DFT results

LDA gives YInGaAlSb4 [Pm] a volume of 32 Å³/atom.
BLYP gives ZrAu2 [I4/mmm] a volume of 20 Å³/atom.
LDA predicts that V6N2O [P-31m] has a density of states within about 0.2 eV of the Fermi level of 0.645 states/eV per atom.
PBEsol predicts that Si3C [P-4m2] has a density of states within about 0.2 eV of the Fermi level of 0.160 states/eV per atom, a mean Fermi velocity of 4.223 10⁵ m/s, a Drude plasma energy (mean over directions) of 2.133 eV, a Drude plasma energy (in the basal plane) of 2.314 eV, a resistivity times mean free path, ρλ (mean over directions) of 51.41 10⁻¹⁶ Ω m² and a resistivity times mean free path, ρλ (in the basal plane) of 43.33 10⁻¹⁶ Ω m².